[r²SCAN] Mg/Si co-substituted wurtzite Al0.67Sc0.33N with cation-site fractions of 8.33% Mg and 8.33% Si, zero stress, single Al24Sc16Si4Mg4N48 SQS, lowest-energy unconstrained switching path found, 48 f.u. reversed (remark: not checked against measurements): ferroelectric switching energy barrier = 55.9 meV per formula unit
[detailed balance with unit sticking on RPBE//rev-vdW-DF2] O2 adsorbed on the Al/Ru-terminated RuAl(110) surface (remark: the same calculation in rev-vdW-DF2 missed its lab check on binding energies; some starts fell apart, so it may be short-lived): log10(k_des/s⁻¹) at 200 °C = 0.3, log10(k_des/s⁻¹) at 300 °C = 3.1, log10(k_des/s⁻¹) at 400 °C = 5.1
[optB88-vdW//rev-vdW-DF2] surface SiH3CH3 splitting into CH3 and SiH3, all adsorbed, on Ni/Si-terminated NiSi(111) precovered with 6.9 Cl per nm², lateral cell area: 1.16 nm² (remark: the same calculation in rev-vdW-DF2 missed its lab check on clean surfaces' barriers; the barrier may be too high, as the path starts above the reactants' lowest state; the saddle has no imaginary mode on a rigid slab; the layer rearranges into a higher form than its reference, and a lower one may exist): reaction barrier measured from the adsorbed reactant = 2.13 eV, transition-state energy relative to the gas-phase reactant = 1.68 eV
[harmonic transition-state theory on rev-vdW-DF2] reaction H2O2* → 2 OH* on Rh(111) precovered with 1.3 hfac per nm², 1.57 nm² cell, hfac: hexafluoroacetylacetonate (remark: this method missed its lab check on clean surfaces' barriers; an adsorbed state may be short-lived; the saddle is mainly another motion than the bond's breaking): log10(k_f/s⁻¹) at 200 °C = 11.9, log10(k_f/s⁻¹) at 300 °C = 11.9, log10(k_f/s⁻¹) at 400 °C = 11.9
[GGA-PBEsol] single Bi atom adsorbed at the B step edge (triangular microfacet) of Ru(0001): shortest distance to an Ru atom at the bottom of the step = 2.83 Å, Bader charge at the step's foot = 0.22 e, absolute Hirshfeld spin moment at the foot of the step = 0.00 μB
[r²SCAN] initially bare Mo(110), then modified (added Cl: 4.8 per nm²), recoil ejection of Mo from the surface, kick along the outward normal to the Mo atom, which has 10 Mo-Mo and 2 Mo-Cl bonds to the surface and lies 1.82 Å below the highest atom, 0.84 nm² cell at 0 K: mean length of its Mo-Mo bonds to the surface before the kick = 2.92 Å, mean d_Mo-Cl to the surface prior to the kick = 2.63 Å, net Bader charge of the kicked molybdenum atom prior to recoil = 0.25 e, pre-recoil average Bader net charge of the chlorine atoms bonded to it = -0.60 e, pre-recoil average Bader net charge of the molybdenum atoms bonded to it = 0.11 e
[GGA-PBEsol] α-quartz germania in P3121, trigonal, Fe_i defect, most stable configuration on the diffusion path (remark: a rival form or path lies close; not checked against measurements): relaxation volume (charge state +2, electron reservoir at the VBM) = 3.2 Å3, relaxation volume in charge state +2 with the Fermi level at the conduction band minimum = 13.2 Å3
[GGA-PBEsol] polar orthorhombic (Pca21) ZrO2 with Se on 6.25% of the anion sites, stress-free, Zr32O60Se4 cell, lowest unconstrained path found for polarization reversal in 32 formula units (remark: not checked against measurements): ferroelectric switching energy barrier = 25.3 meV per formula unit
[HSE06 on r²SCAN geometries] amorphous In-Ga-Zn-O (In:Ga:Zn = 2:3:1), Ga atom (bonded to 4 O at 1.82 to 1.85 Å), sample 4, generated by quenching, no defect introduced (remark: such values missed their lab check; a learned potential made the glass): ⁷¹Ga quadrupolar coupling constant C_Q = -5.7 MHz
[LAK on r²SCAN geometries] Ga-Zn-O in the amorphous phase (Ga:Zn at. ratio 2:1), Ga atom (bonded to 4 O; 3.51 Å from the defect) at interstitial H (charge -1; as a hydroxyl; nearest metals Ga at 2.4 Å, Zn at 2.7 Å, Ga at 2.8 Å, Ga at 3.0 Å and Ga at 3.0 Å) (remark: such values missed their lab check; a learned potential made the glass; metals trap two of the electrons): ⁷¹Ga quadrupolar coupling constant C_Q = 15.9 MHz
[PBEsol on r²SCAN geometries] rhodium silicide in Pnma, orthorhombic, Sn impurity, rich limits from the elemental reference phases or the onset of spontaneous vacancy formation, neglecting secondary compound phases (remark: the same calculation in r2SCAN missed its lab check): Q (V_Si mechanism, equilibrium, Rh-rich, from the most stable site) = 2.62 eV, equilibrium activation energy Q for diffusion via Si vacancies in the Si-rich limit, measured from its lowest-energy site = 4.39 eV
[r²SCAN on r²SCAN+rVV10 geometries] amorphous SiO2 with 4.1 OH per nm², C atom (in C4H10AlO; bonded to 3 H and C; one of 2 alike) of the adsorbed product of the step O-H* + AlMe2(OiPr) → O-AlMe(OiPr)* + CH4, coverage 0.69 per nm² (remark: one small patch, and a learned potential made the glass; the surface is metastable, as it has a lower form; the product may have lower forms): ground-state partial charge on C from Bader analysis = -0.03 e, Bader charge on C in the core-hole state, including the charge of the hole = -1.09 e, change in adsorbate Bader electron population from the ground state to the core-hole state (overestimates electron transfer) = 0.06, highest minus lowest initial-state C 1s core-level shift (CLS) among like atoms = 0.25 eV
[RPBE] interfacial Cl in the Ir(111)/N-TaN(0001) coincidence interface (N-terminated TaN, WC structure type), solute coverage 1 atom per 1.02 nm², 16:13 coincidence cell, 13.9° rotation, TaN strained 2.7% and 2.7% (remark: the same calculation in r2SCAN missed its lab check; an idealized interface, with no sites tried inside the TaN; the fracture surfaces are metastable): solute-induced change in the work of separation per solute atom in the Rice-Wang model, solute on the TaN side after fracture (negative = embrittling) = -4.22 eV
[HSE06 ΔSCF on r²SCAN+rVV10 geometries] fluorinated m-HfO2(-111) slab with 18.3 F atoms per nm² of surface, surface Hf atom (bonded to 3 O and 4 F, and to C of the adsorbate; 2.2 Å below the adsorbate-free surface's top heavy atom) beside intact adsorbed InMe3, adsorbate coverage of 0.76 per nm² (remark: its lab check passed, but had no case like this; the surface is metastable, as it has a lower form; partly dissociated, with a bond stretched by over 18%; its calibration, in a metal, may not carry over; at best metastable, as a reacted form is lower; a bond of the surface opens; less sure for a transition metal in a compound): Hf 4f7/2 core ionization energy (relative to the vacuum level of the surface with no adsorbate, calibrated using one experimental peak) = 24.35 eV
[PBEsol ΔSCF on HSE06 geometries] SiO2 on (001)-oriented Si, O atom (bonded to 1 Si at 1.60 Å and 1 Al at 1.68 Å with an angle of 121°; bonded to the added Al; 4.3 Å into the amorphous SiO2 from the interface) at a Si dangling bond (backed by three O) with Al in place of the Si (charge 0; 3.2 Å into the amorphous SiO2 from the interface) in a stack (remark: atoms' shifts narrowly missed their lab check; one small model of the interface): O 1s core-level shift relative to the same atom in the defect-free structure = -0.43 eV, O 1s ΔBE, initial-state part (with defect minus without, same atom) = -0.37 eV, final-state term of ΔE_B(O 1s) relative to the same atom in the defect-free model = -0.06 eV
[ωB97M-V/SMD//B3LYP-D4 with no outer waters] [Ce(NO2)(H2O)7]²⁺ in aqueous solution, distorted capped square antiprismatic, doublet, ligand bound by 2 O; ligand, in any protonation state: nitrite: Ce charge in Knizia's intrinsic atomic orbital scheme = 1.48 e, intrinsic atomic orbital (IAO) charge of the NO2 ligand = -0.64 e, average IAO charge per water ligand = 0.17 e, highest IAO charge on any H atom = 0.430 e, atomic spin population of cerium = 1.01